rhombohedral SrPbF6 (strontium hexafluoroplumbate) (space group R-3, rhombohedral) by DFT-PBEsol => VRH shear modulus G 18.54 GPa, modulus of elasticity (Hill average) 48.96 GPa, stiffness matrix element C11 73.96 GPa, stiffness matrix element C12 34.16 GPa, stiffness matrix element C13 19.61 GPa